Compound; Symmetry; Case; Functional; Remark; Surface formation energy [J/m²]
Sc2Co3Al9; C2/c; (3 0 -1) face, NM calculation; DFT-r2SCAN; -; 1.8
TiNi2Rh; P4/mmm; (1 0 1) face; DFT-r2SCAN; -; 2.7
Zn5In2Sn5N12; Cm; (1 1 0) face; r2SCAN+rVV10; -; 1.6
La5Y3O12; I212121; (0 0 1) face; DFT-r2SCAN; perhaps lowered by a distortion; 1.4